Computed values

Sm2Rh3Ge5 (Ibam) by DFT (r2SCAN) -> shear modulus 50.7 GPa, Young's modulus 135 GPa, Poisson ratio 0.33, density 8.95 g/cm³, hydrostatic bulk modulus 132 GPa, universal anisotropy index 0.61
Li6Zn3B4O12 (P-1, No. 2) by DFT (r2SCAN) -> shear modulus 38.5 GPa, Young's modulus 100 GPa, Poisson ratio 0.30, density 3.16 g/cm³, hydrostatic bulk modulus 73.2 GPa, universal anisotropy index 2.1
InSb2S4Cl (C2/m, No. 12) by r2SCAN+rVV10 -> shear modulus 18.6 GPa, Young's modulus 47.5 GPa, Poisson ratio 0.27, density 4.45 g/cm³, hydrostatic bulk modulus 32.4 GPa, universal anisotropy index 2.7
Cr2Ag2O7 (P-1, No. 2) by DFT (r2SCAN) -> shear modulus 14.3 GPa, Young's modulus 38.7 GPa, Poisson ratio 0.35, density 4.91 g/cm³, hydrostatic bulk modulus 36.6 GPa, universal anisotropy index 2.8; vs experiment: density = 4.77 g/cm³ (298 K)